Computed values

evGW0@r2SCAN run on TeSO₆ in R3̄ finished: calculated band gap Eg = 3.5 eV